Computed values

Q: What does ωB97M-V/C-PCM//B3LYP-D4 give for Si-N bond scission by aqueous HF in Si(NH<sub>2</sub>)<sub>2</sub>F-NHSiH<sub>3</sub> (a model cluster for Si3N4) (extra explicit waters: 3, etchant: 1 M, mechanism: associative) (remark: this method missed its lab check)?
A: The Gibbs energy of the third intermediate relative to the separated reactants (adduct, 25 °C) is -77.8 kJ/mol, the Gibbs energy of the fourth intermediate relative to the separated reactants (adduct, 25 °C) is -27.4 kJ/mol, the Gibbs energy of the fifth transition state relative to the separated reactants (H transfer, 25 °C) is -25.2 kJ/mol, the Gibbs energy of the fifth intermediate relative to the separated reactants (adduct, 25 °C) is -42.1 kJ/mol, the Gibbs energy of the sixth transition state relative to the separated reactants (Si-N breaks, 25 °C) is -28.3 kJ/mol and the Gibbs energy of the product complex relative to the separated reactants (25 °C) is -106.8 kJ/mol.

Q: What does r²SCAN+rVV10 give for Au ad-cluster of 5 atoms on Cu(111) (unreacted with the surface) (remark: this method missed its lab check; a larger cell may hold a lower, longer shape)?
A: The energy of the heaped or upright form less the flat-lying form is 0.53 eV.

Q: What does r²SCAN+rVV10 give for tetragonal (P42/nmc) ZrO<sub>2</sub> doped with Mo on 6.25% of the cation sites and charge-compensating vacancies on 3.12% of the cation sites (σ = 0, single SQS configuration, Zr<sub>29</sub>Mo<sub>2</sub>O<sub>64</sub>) (remark: the tetragonal cell is distorted, and is tetragonal only on average)?
A: The mean Born effective charge of Mo is 6.18 e, the mean Born effective charge of Zr is 5.46 e and the mean Born effective charge of O is -2.67 e.

Q: What does LAK on r²SCAN geometries give for a metal with a share of the trapped electrons at an O vacancy holding one H (charge -1; with two electrons trapped on metals) in a-InGaZnO (In:Ga:Zn = 3:1:2) (remark: such values missed their lab check, which had only other elements; a learned potential made the glass; most sites may ionize in a larger cell; some sites include a lasting rearrangement of the glass; most sites are probably less stable than at charge +1)?
A: The size of the quadrupole coupling C_Q of ¹¹⁵In (mean over 16 sites where that is In) is 264 MHz, the size of the quadrupole coupling C_Q of ¹¹⁵In (lowest of 16 sites where that is In) is 87 MHz, the size of the quadrupole coupling C_Q of ¹¹⁵In (highest of 16 sites where that is In) is 419 MHz, the scatter (1σ) of the size of the quadrupole coupling C_Q of ¹¹⁵In (over 16 sites where that is In) is 97 MHz, the size of the quadrupole coupling C_Q of ¹¹⁵In (mean over the 6 sites where it's bonded to 3 O) is 327 MHz and the size of the quadrupole coupling C_Q of ¹¹⁵In (mean over the 4 sites where it's bonded to 4 O) is 269 MHz.